Simulation summary

CoTeBr (Pmmn), ultrathin sheet, 2-layer
functional: HSE06 hybrid DFT
remark: doubtful
E_vac − EF: 6.51 eV

Co2MoTi3SiGe2 (Pm)
functional: DFT (PBEsol)
volume per atom: 13.8 A^3/atom

SnCdSeTe (R3m), neutral tellurium antisite on the selenium site (TeSe), 28-atom supercell, referenced to the pure elements
functional: r2SCAN+D3(BJ)
remark: doubtful: it includes the strain energy of another functional's geometry
formation energy: 0.07 eV

kesterite Cu2ZnSnSe4 (I-4), Ir substituting for Sn, 20% Ir
functional: r2SCAN meta-GGA
cell parameter a: 5.666 Å
unit-cell edge length c: 11.34 Å
avg. dopant–NN distance (4 neighbors): 2.393 Å
relative variation of the volume per atom: -1.556 %

CdInBr3 (Pnma)
functional: revPBE0
theoretical largest eigenvalue gap in the neighborhood of the Fermi level: 3.769 eV
theoretical energy gap between occupied and unoccupied states: 3.769 eV

InZnCaBa (F-43m)
functional: HSE06 hybrid DFT
electronic DOS in a window of about ±0.2 eV centered on the Fermi energy: 0.591 states/eV per atom
average Fermi velocity: 5.516 10⁵ m/s

ZnSn3Cd2O6 (Cm), neutral copper in an interstitial position (Cu_{i}), 24-atom supercell, referenced to the pure elements
functional: DFT-LDA
remark: doubtful: it includes the strain energy of another functional's geometry
formation energy: 1.31 eV

Ti3Si2 (P4/mbm)
functional: DFT (PBEsol)
volume per atom: 14.8 A^3/atom